Simulation summary

Formula & Symmetry & System & Method & Remark & Result \\
\hline
4H-SiC & P6₃mc & titanium interstitial, 4H, q = +2, S = 2/2, phonon–free-carrier scattering neglected, nd = 1×10²⁰ cm⁻³ & HSE06 (partly with r²SCAN force constants) + T-matrix and Boltzmann transport & the same calculation in r2SCAN missed its lab check on dopants that give free carriers; the defect's scattering is probably a little low; leaves out scattering by the defect's spin or reorientation; from a small supercell, whose images affect the defect strongly & ⟨τph-def⁻¹⟩ at 2 THz (IFC perturbation only) 0.066 ns⁻¹; ⟨τph-def⁻¹⟩ at 3 THz (IFC perturbation only) 0.39 ns⁻¹; ⟨τph-def⁻¹⟩ at 4 THz (IFC perturbation only) 1.4 ns⁻¹; ⟨τph-def⁻¹⟩ at 6 THz (IFC perturbation only) 16 ns⁻¹; ⟨τph-def⁻¹⟩ at 8 THz (IFC perturbation only) 110 ns⁻¹; ⟨τph-def⁻¹⟩ at 12 THz (IFC perturbation only) 170 ns⁻¹ \\
rutile SnO2 & P42/mnm & Mg on Sn's site, charge -1, 1 unpaired electron, no free-carrier scattering, 1e20 defects/cm³ & HSE06 (partly with r²SCAN force constants) + T-matrix and Boltzmann transport & the same calculation in r2SCAN missed its lab check on dopants that give free carriers; the defect's scattering is probably a little low; leaves out scattering by the defect's spin or reorientation; the change in the bonds probably reaches beyond the atoms calculated & ⟨τph-def⁻¹⟩ at 1.5 THz (IFC perturbation only) 2.8 ns⁻¹; ⟨τph-def⁻¹⟩ at 2 THz (IFC perturbation only) 12 ns⁻¹; ⟨τph-def⁻¹⟩ at 3 THz (IFC perturbation only) 110 ns⁻¹; ⟨τph-def⁻¹⟩ at 4 THz (IFC perturbation only) 92 ns⁻¹; ⟨τph-def⁻¹⟩ at 6 THz (IFC perturbation only) 110 ns⁻¹; ⟨τph-def⁻¹⟩ at 8 THz (IFC perturbation only) 110 ns⁻¹ \\
β-Si₃N₄ & P6₃/m & sodium interstitial, defect charge +1, concentration 1e20 cm⁻³, carrier-phonon scattering not included & HSE06 (partly with r²SCAN force constants) + T-matrix and Boltzmann transport & the same calculation in r2SCAN missed its lab check on dopants that give free carriers; the defect's scattering is probably a little low; this method makes the pure crystal's conductivity far too high; rough, as an atom is too loosely held to be harmonic & ⟨τph-def⁻¹⟩ at 2 THz (IFC perturbation only) 0.82 ns⁻¹; ⟨τph-def⁻¹⟩ at 3 THz (IFC perturbation only) 13 ns⁻¹; ⟨τph-def⁻¹⟩ at 4 THz (IFC perturbation only) 63 ns⁻¹; ⟨τph-def⁻¹⟩ at 6 THz (IFC perturbation only) 24 ns⁻¹; ⟨τph-def⁻¹⟩ at 8 THz (IFC perturbation only) 43 ns⁻¹; ⟨τph-def⁻¹⟩ at 12 THz (IFC perturbation only) 28 ns⁻¹ \\
alpha-Ga₂O₃ & R3̄c & zinc atom occupying a gallium lattice site, 1 × 10^20 defects per cm^3, each with charge +1 and 2 unpaired electrons, no phonon scattering by free carriers & r²SCAN + T-matrix and Boltzmann transport & this method missed its lab check on dopants that give free carriers; the defect's scattering is probably a little low; leaves out scattering by the defect's spin or reorientation; the change in the bonds probably reaches beyond the atoms calculated; sensitive to a small gap between the defect's levels & ⟨τph-def⁻¹⟩ at 1.5 THz (IFC perturbation only) 1.0 ns⁻¹; ⟨τph-def⁻¹⟩ at 2 THz (IFC perturbation only) 3.2 ns⁻¹; ⟨τph-def⁻¹⟩ at 3 THz (IFC perturbation only) 25 ns⁻¹; ⟨τph-def⁻¹⟩ at 4 THz (IFC perturbation only) 58 ns⁻¹; ⟨τph-def⁻¹⟩ at 6 THz (IFC perturbation only) 50 ns⁻¹; ⟨τph-def⁻¹⟩ at 8 THz (IFC perturbation only) 130 ns⁻¹ \\